Computed values

H-terminated Si0.5Ge0.5(100)-(2×1) (one H per dimer atom), surface Ge atom (bonded to 2 H and 2 Ge; 0.1 Å above the adsorbate-free surface's top heavy atom) beside reacted tBuOH (split into C4H9O (on Si) and H (on Ge)), coverage = 0.82/nm2 by r2SCAN+rVV10 (remark: one random arrangement of the alloy; other products may be lower) -> shortest Ge-H bond distance 1.53 Å, max. Ge-H bond distance 1.54 Å, minimum bond distance r_min(Ge–Ge) 2.42 Å, Ge-Ge bond length (max) 2.43 Å